DFT results

When a single In adatom on Ir(111) is calculated with transition-state theory on RPBE with r²SCAN+rVV10's prefactor (remark: the same calculation in r2SCAN+rVV10 missed its lab check on barriers; only a scale, as the barrier is under 3 kT), the k_hop per path along the easiest direction (T = 25 °C) is 3.5e+11 s⁻¹, the k_hop per path along the easiest direction (T = 100 °C) is 4.5e+11 s⁻¹, the k_hop per path along the easiest direction (T = 250 °C) is 5.8e+11 s⁻¹ and the k_hop per path along the easiest direction (T = 400 °C) is 6.8e+11 s⁻¹.
When a single Zn adatom on bare α-Al2O3(0001) is calculated with transition-state theory on r²SCAN+rVV10 (remark: this method missed its lab check on barriers; only a scale, as the barrier is under 3 kT), the k_hop per path along the easiest direction (T = 100 °C) is 1.9e+11 s⁻¹, the k_hop per path along the easiest direction (T = 250 °C) is 4.3e+11 s⁻¹ and the k_hop per path along the easiest direction (T = 400 °C) is 6.8e+11 s⁻¹.
We ran transition-state theory on PBEsol on a single W adatom on two layers of pseudomorphic Cu on Ru(0001) (remark: not checked against measurements; the adatom is metastable, as it's lower once it enters or rearranges the surface; it's partly embedded in the top layer; functionals disagree on its spin; the added element's arrangement is assumed; the prefactor is assumed, and may be tenfold off) and found that its k_hop per path along the easiest direction (T = 25 °C) is 3000 s⁻¹, its k_hop per path along the easiest direction (T = 100 °C) is 280000 s⁻¹, its k_hop per path along the easiest direction (T = 250 °C) is 5.4e+07 s⁻¹ and its k_hop per path along the easiest direction (T = 400 °C) is 1.1e+09 s⁻¹.
We ran transition-state theory on HSE06//r²SCAN+rVV10 on a single Sb adatom on monolayer 1T-PtSe2 (remark: the same calculation in r2SCAN+rVV10 missed its lab check on barriers; the prefactor is assumed, and may be tenfold off) and found that its k_hop per path along the easiest direction (T = 25 °C) is 0.0040 s⁻¹, its k_hop per path along the easiest direction (T = 100 °C) is 5.6 s⁻¹, its k_hop per path along the easiest direction (T = 250 °C) is 24000 s⁻¹ and its k_hop per path along the easiest direction (T = 400 °C) is 2.6e+06 s⁻¹.
When a single Co adatom on Al(111) with Ga in a quarter of its top layer is calculated with transition-state theory on RPBE with r²SCAN+rVV10's prefactor (remark: not checked against measurements; the adatom is metastable, as it's lower once it enters or rearranges the surface; functionals disagree on its spin; the added element's arrangement is assumed), the k_hop per path along the easiest direction (T = 25 °C) is 2.6e+06 s⁻¹, the k_hop per path along the easiest direction (T = 100 °C) is 4.5e+07 s⁻¹, the k_hop per path along the easiest direction (T = 250 °C) is 1.2e+09 s⁻¹ and the k_hop per path along the easiest direction (T = 400 °C) is 7.1e+09 s⁻¹.
When a single Cl adatom on bare GaAs(110) is calculated with transition-state theory on PBEsol with r²SCAN+rVV10's prefactor (remark: the same calculation in r2SCAN+rVV10 missed its lab check on barriers), the k_hop per path along the easiest direction (T = 25 °C) is 720 s⁻¹, the k_hop per path along the easiest direction (T = 100 °C) is 61000 s⁻¹, the k_hop per path along the easiest direction (T = 250 °C) is 9.8e+06 s⁻¹ and the k_hop per path along the easiest direction (T = 400 °C) is 1.6e+08 s⁻¹.
We ran transition-state theory on r²SCAN+rVV10 with PBEsol's prefactor on a single Ru adatom on Ta(110) with Mn in a quarter of its top layer (remark: not checked against measurements; a lower route may have been missed; the clean slab's structure differs between functionals; the added element's arrangement is assumed) and found that its k_hop per path along the easiest direction (T = 25 °C) is 0.0056 s⁻¹, its k_hop per path along the easiest direction (T = 100 °C) is 5.1 s⁻¹, its k_hop per path along the easiest direction (T = 250 °C) is 12000 s⁻¹ and its k_hop per path along the easiest direction (T = 400 °C) is 910000 s⁻¹.
When a single Zn adatom on the Cu(100) surface is calculated with transition-state theory on PBEsol with r²SCAN+rVV10's prefactor (remark: the same calculation in r2SCAN+rVV10 missed its lab check on barriers), the k_hop per path along the easiest direction (T = 25 °C) is 1.2e+06 s⁻¹, the k_hop per path along the easiest direction (T = 100 °C) is 2.4e+07 s⁻¹, the k_hop per path along the easiest direction (T = 250 °C) is 7.5e+08 s⁻¹ and the k_hop per path along the easiest direction (T = 400 °C) is 5e+09 s⁻¹.
When a single Mo adatom on Pt(111) with a quarter monolayer of S is calculated with transition-state theory on r²SCAN+rVV10 (remark: not checked against measurements; a lower route may have been missed; the adatom is metastable, as it's lower once it enters or rearranges the surface; it has partly or wholly broken a bond of the surface; the program warned about an electronic state; the added element's arrangement is assumed; the prefactor is assumed, and may be tenfold off), the k_hop per path along the easiest direction (T = 25 °C) is 830 s⁻¹, the k_hop per path along the easiest direction (T = 100 °C) is 100000 s⁻¹, the k_hop per path along the easiest direction (T = 250 °C) is 2.6e+07 s⁻¹ and the k_hop per path along the easiest direction (T = 400 °C) is 6e+08 s⁻¹.
We ran transition-state theory on PBEsol on a single Cr adatom on monolayer h-BN (remark: the same calculation in r2SCAN+rVV10 missed its lab check on barriers; the search for paths was incomplete; a saddle lies slightly off the traced path; the prefactor is assumed, and may be tenfold off; only a scale, as the barrier is under 3 kT) and found that its k_hop per path along the easiest direction (T = 25 °C) is 2e+12 s⁻¹, its k_hop per path along the easiest direction (T = 100 °C) is 3.2e+12 s⁻¹, its k_hop per path along the easiest direction (T = 250 °C) is 5.7e+12 s⁻¹ and its k_hop per path along the easiest direction (T = 400 °C) is 8.5e+12 s⁻¹.
When a single Sn atom adsorbed on clean AlN(10-10) is calculated with transition-state theory on PBEsol with r²SCAN+rVV10's prefactor (remark: the same calculation in r2SCAN+rVV10 missed its lab check on barriers; assumes that the spin changes freely along the path), the k_hop per path along the easiest direction (T = 25 °C) is 1.4e+07 s⁻¹, the k_hop per path along the easiest direction (T = 100 °C) is 1.7e+08 s⁻¹, the k_hop per path along the easiest direction (T = 250 °C) is 2.9e+09 s⁻¹ and the k_hop per path along the easiest direction (T = 400 °C) is 1.4e+10 s⁻¹.
When a single Co adatom on Mo(110) with Ir in a quarter of its top layer is calculated with transition-state theory on PBEsol with r²SCAN+rVV10's prefactor (remark: not checked against measurements; the added element's arrangement is assumed), the k_hop per path along the easiest direction (T = 25 °C) is 18 s⁻¹, the k_hop per path along the easiest direction (T = 100 °C) is 3600 s⁻¹, the k_hop per path along the easiest direction (T = 250 °C) is 1.5e+06 s⁻¹ and the k_hop per path along the easiest direction (T = 400 °C) is 4.4e+07 s⁻¹.